interstitial F in a-InGaZnO₄ at a reduced density of 4.75 g/cm³, site where it relaxes to a fluoride ion in charge state -1, F coordinated to two In atoms at 2.10 and 2.23 Å, EF at the CBM, relative to ½F₂ by DD-PBE0 (remark: a learned potential made the glass; not checked against measurements; one site in one model; includes a lasting rearrangement of the glass) → formation energy (charge -1) -4.58 eV